monoclinic sodium stannate in C2/c | DFT-r2SCAN (remark: without LO-TO splitting) | highest-frequency Γ mode without LO–TO splitting: 589 cm-1
triclinic As2Te3O11 in P-1 | r²SCAN+rVV10 (remark: without LO-TO splitting) | highest-frequency Γ mode without LO–TO splitting: 864 cm-1
AuGaS2 in Cc | DFT-r2SCAN (remark: without LO-TO splitting) | highest-frequency Γ mode without LO–TO splitting: 400 cm-1
orthorhombic CaYAl3O7 in Cmm2 | DFT-r2SCAN (remark: has imaginary modes; without LO-TO splitting) | highest-frequency Γ mode without LO–TO splitting: 942 cm-1
rhombohedral YInTeSe in R3m | r²SCAN+rVV10 (remark: without LO-TO splitting) | highest-frequency Γ mode without LO–TO splitting: 182 cm-1
BiZn2O2(PO4) in Pnma | DFT-r2SCAN (remark: without LO-TO splitting) | highest-frequency Γ mode without LO–TO splitting: 1127 cm-1
orthorhombic KCuNpS3 in Cmcm | DFT-r2SCAN (remark: without LO-TO splitting) | highest-frequency Γ mode without LO–TO splitting: 321 cm-1
Cu2ScO4 in I41/a | DFT-r2SCAN (remark: without LO-TO splitting) | highest-frequency Γ mode without LO–TO splitting: 680 cm-1
rhombohedral Mg3MoO6 in R-3 | DFT-r2SCAN (remark: without LO-TO splitting) | highest-frequency Γ mode without LO–TO splitting: 829 cm-1
rhombohedral YCuSc4S8 in R3m | DFT-r2SCAN (remark: without LO-TO splitting) | highest-frequency Γ mode without LO–TO splitting: 373 cm-1
orthorhombic SrSbO2Cl in Cmcm | DFT-r2SCAN (remark: without LO-TO splitting) | highest-frequency Γ mode without LO–TO splitting: 607 cm-1
orthorhombic Sc5As4Te in Immm | DFT-r2SCAN (remark: without LO-TO splitting) | highest-frequency Γ mode without LO–TO splitting: 283 cm-1